r²SCAN ΔSCF on r²SCAN+rVV10 geometries run on unpassivated silicon (100) in the p(2×2) tilted-dimer structure, Si atom (bonded to 3 C and N) of intact adsorbed SiMe3(NMe2), coverage = 0.85/nm2 (remark: its lab check passed, but had no case like this) finished: Si 2p3/2 binding energy (referenced to the vacuum level of the adsorbate-free surface, calibrated to one measured line) = 106.70 eV, Si 2p3/2 core-level shift with respect to the substrate line = 2.45 eV, initial-state contribution to the substrate-referenced silicon 2p3/2 binding-energy shift = 0.90 eV, final-state contribution to the Si 2p3/2 core-level shift relative to the substrate peak = 1.55 eV
r²SCAN ΔSCF on r²SCAN+rVV10 geometries run on surface of dried amorphous SiO2, with exposed Si atoms under strain and 1.4 free OH per square nanometre, surface Si atom (bonded to 4 O, and to N of the adsorbate; 1.5 Å below the adsorbate-free surface's top heavy atom) beside intact adsorbed imidazole, coverage = 0.69/nm2 (remark: its lab check passed, but had no case like this; one small patch, and a learned potential made the glass; the surface is metastable, as it has a lower form) finished: Si 2p3/2 binding energy (referenced to the vacuum level of the adsorbate-free surface, calibrated to one measured line) = 109.18 eV, Si 2p3/2 core-level shift with respect to the substrate line = 0.37 eV, initial-state contribution to the substrate-referenced silicon 2p3/2 binding-energy shift = 0.64 eV, final-state contribution to the Si 2p3/2 core-level shift relative to the substrate peak = -0.27 eV
HSE06 ΔSCF on r²SCAN+rVV10 geometries run on a-Si3N4 surface at coverages of 4.3 nm⁻² for NH2 and 4.3 nm⁻² for NH, surface Si atom (bonded to 4 N, and to N of the adsorbate; 1.6 Å below the adsorbate-free surface's top heavy atom) beside the adsorbed product of the step N-H* + Hf(NMe2)4 → N-Hf(NMe2)3* + HNMe2, coverage = 0.86/nm2 (remark: its lab check passed, but had no case like this; one small patch, and a learned potential made the glass; the surface is metastable, as it has a lower form; the product may have lower forms) finished: Si 2p3/2 binding energy (referenced to the vacuum level of the adsorbate-free surface, calibrated to one measured line) = 105.34 eV, Si 2p3/2 core-level shift with respect to the substrate line = 0.07 eV
RPBE ΔSCF on r²SCAN+rVV10 geometries run on bare CoSi2(111), ending in a Si-Co-Si trilayer, surface Si atom (bonded to 3 Co, and to N of the adsorbate; 0.2 Å above the adsorbate-free surface's top heavy atom) beside intact adsorbed SiMe3(NMe2), coverage 0.91 per nm² (remark: its lab check passed, but had no case like this) finished: Si 2p3/2 BE (vs. E_F, one-point calibration to experiment) = 99.40 eV, Si 2p3/2 core-level shift with respect to the substrate line = -0.10 eV
PBEsol ΔSCF on r²SCAN+rVV10 geometries run on clean (001)-oriented C54 TiSi2 surface, Si atom (bonded to 4 Cl) of intact adsorbed SiCl4, coverage = 0.64/nm2 (remark: its lab check passed, but had no case like this; the thin slab distorts; the surface is metastable, as it has a lower form; at best metastable, as a reacted form is lower) finished: Si 2p3/2 BE (vs. E_F, one-point calibration to experiment) = 103.19 eV, Si 2p3/2 core-level shift with respect to the substrate line = 4.03 eV
RPBE ΔSCF on r²SCAN+rVV10 geometries run on clean Ir(111) surface, Si atom (bonded to 4 O) of intact adsorbed Si(OEt)4, coverage = 0.98/nm2 (remark: its lab check passed, but had no case like this) finished: Si 2p3/2 BE (vs. E_F, one-point calibration to experiment) = 102.43 eV
r²SCAN ΔSCF on r²SCAN+rVV10 geometries run on 4H-SiC(0001), with one OH on each top Si atom, surface Si atom (bonded to 3 C, and to O of the adsorbate; 1.7 Å below the adsorbate-free surface's top heavy atom) beside reacted atomic O (turned into HO2 (with OH from the slab, on Si)), coverage 1.02 per nm² (remark: an idealized termination; other products may be lower) finished: Si 2p3/2 binding energy (referenced to the vacuum level of the adsorbate-free surface, calibrated to one measured line) = 105.74 eV, Si 2p3/2 core-level shift with respect to the substrate line = 0.41 eV, initial-state contribution to the substrate-referenced silicon 2p3/2 binding-energy shift = 0.11 eV, final-state contribution to the Si 2p3/2 core-level shift relative to the substrate peak = 0.30 eV
RPBE ΔSCF on r²SCAN+rVV10 geometries run on bare Al(111), Si atom (in Cl3Si; bonded to 3 Cl, and to Al of the surface) of reacted SiCl4 (split into Cl3Si (on Al) and Cl (on Al)), coverage 0.91 per nm² (remark: its lab check passed, but had no case like this; other products may be lower) finished: Si 2p3/2 BE (vs. E_F, one-point calibration to experiment) = 101.59 eV
r²SCAN ΔSCF on r²SCAN+rVV10 geometries run on bare Pnma-NiSi(010) (shortest cell edge along b), surface Si atom (bonded to 4 Ni and Si, and to C of the adsorbate; 0.2 Å above the adsorbate-free surface's top heavy atom) beside reacted AlMeCl2 (split into AlCl2 (on Ni and Si) and CH3 (on Si)), coverage = 0.89/nm2 (remark: its lab check passed, but had no case like this; the thin slab distorts; the surface is metastable, as it has a lower form; other products may be lower) finished: Si 2p3/2 BE (vs. E_F, one-point calibration to experiment) = 99.15 eV, Si 2p3/2 core-level shift with respect to the substrate line = -0.42 eV, initial-state contribution to the substrate-referenced silicon 2p3/2 binding-energy shift = -0.50 eV, final-state contribution to the Si 2p3/2 core-level shift relative to the substrate peak = 0.08 eV
r²SCAN ΔSCF on r²SCAN+rVV10 geometries run on clean Ru(0001) surface, Si atom (bonded to 3 H and N) of intact adsorbed SiH3(NiPr2), coverage = 0.99/nm2 (remark: its lab check passed, but had no case like this; at best metastable, as a reacted form is lower; the hole is probably overscreened in this small cell; a charge-transfer final state, so the main line may lie higher) finished: Si 2p3/2 BE (vs. E_F, one-point calibration to experiment) = 101.04 eV
PBEsol ΔSCF on r²SCAN+rVV10 geometries run on NH-terminated TiN(111) (1 ML of NH on the sites of the next N layer), Si atom (in C3H9Si; bonded to 3 C, and to N of the surface) of the adsorbed product of the step N-H* + SiMe3(NMe2) → N-SiMe3* + HNMe2, coverage = 1.08/nm2 (remark: its lab check passed, but had no case like this; an idealized termination; the product may have lower forms; the hole is probably overscreened in this small cell) finished: Si 2p3/2 BE (vs. E_F, one-point calibration to experiment) = 100.88 eV
r²SCAN ΔSCF on r²SCAN+rVV10 geometries run on clean Si0.5Ge0.5(100)-p(2×2) with buckled dimers, surface Si atom (bonded to 2 Si, and to O of the adsorbate; 0.6 Å below the adsorbate-free surface's top heavy atom) beside reacted MoO2Cl2 (split into ClMoO2 (on Ge and Si) and Cl (on Si)), coverage = 0.82/nm2 (remark: its lab check passed, but had no case like this; one random arrangement of the alloy; other products may be lower) finished: Si 2p3/2 binding energy (referenced to the vacuum level of the adsorbate-free surface, calibrated to one measured line) = 105.25 eV, Si 2p3/2 core-level shift with respect to the substrate line = 1.04 eV, initial-state contribution to the substrate-referenced silicon 2p3/2 binding-energy shift = 0.77 eV, final-state contribution to the Si 2p3/2 core-level shift relative to the substrate peak = 0.27 eV
PBEsol ΔSCF on r²SCAN+rVV10 geometries run on (0001)-oriented α-Al2O3 with its surface hydroxylated to 15.3 bridging OH per nm², Si atom (bonded to 2 F, and to O of the surface) of intact adsorbed SiF2, coverage = 0.73/nm2 (remark: its lab check passed, but had no case like this) finished: Si 2p3/2 binding energy (referenced to the vacuum level of the adsorbate-free surface, calibrated to one measured line) = 106.15 eV
r²SCAN ΔSCF on r²SCAN+rVV10 geometries run on clean m-HfO2(-111), Si atom (in F3Si; bonded to 3 F, and to O of the surface) of reacted SiF4 (split into F3Si (on Hf and O) and F (on Hf)), coverage = 0.76/nm2 (remark: its lab check passed, but had no case like this; other products may be lower) finished: Si 2p3/2 binding energy (referenced to the vacuum level of the adsorbate-free surface, calibrated to one measured line) = 109.70 eV
RPBE ΔSCF on r²SCAN+rVV10 geometries run on bare RuAl(110) surface, Si atom (in H4NSi3; bonded to 2 H and N, and to Ru of the surface) of reacted trisilylamine (split into H4NSi3 (on Al and Ru) and 5 × H (on Ru)), coverage = 1.00/nm2 (remark: its lab check passed, but had no case like this; other products may be lower) finished: Si 2p3/2 BE (vs. E_F, one-point calibration to experiment) = 99.40 eV
HSE06 ΔSCF on r²SCAN+rVV10 geometries run on bare MgO(100) surface, Si atom (bonded to 2 H and 2 Cl, and to O of the surface) of intact adsorbed SiH2Cl2, coverage = 0.71/nm2 (remark: its lab check passed, but had no case like this; a bond of the surface opens) finished: Si 2p3/2 binding energy (referenced to the vacuum level of the adsorbate-free surface, calibrated to one measured line) = 106.34 eV